Simulation summary

crystal  space group  theory  remark  result
AgS  Pbca  the study of doping limits (r2SCAN+rVV10, against HSE06's band edges)  -  E_pin(p-type) − E_VBM -0.37 eV
GeMo31O47N  P1  r2SCAN+U  -  max. atomic moment 1.71 μB; saturation magnetic polarisation Js 0.04 T
In2Pd  Pm-3m  r2SCAN  -  computed bandgap 0.0 eV
KMo2O4  C2/c  HSE06  -  computed minimum direct band gap 0.95 eV
Zr2VMnGe2  P-4m2  r2SCAN  -  computed bandgap 0.0 eV
GeNi  Cmcm  r2SCAN  -  bulk modulus K 149 GPa
B2MgSe4  I-4  HSEsol  -  magnetic moment 0.0 μB/atom
Cu3Ta7O19  P63/m  r2SCAN+U  with most of the surface rearranged  Wulff-shape surface energy Σγ_hkl A_hkl/ΣA_hkl 1.31 J m⁻²; Wulff shape flatness 1; elongation of the equilibrium crystal habit 1.28; E_form (5 nm NP) -2.657 eV/atom
D022 Pt3V  -  r2SCAN  -  shear elastic modulus 119 GPa; Young's modulus (Y) 309 GPa
CuHfInIr2Sn2Ta2  Imm2  TASK  -  computed bandgap 1.1 eV
La2O6  R-3c  r2SCAN  -  density ρ 5.59 g/cm^3; energy above the convex hull of competing phases 110 meV/atom; cohesive energy (E_coh) 5.37 eV/atom
FeInNi  F-43m  r2SCAN  -  shear elastic modulus 34 GPa; Young's modulus (Y) 93 GPa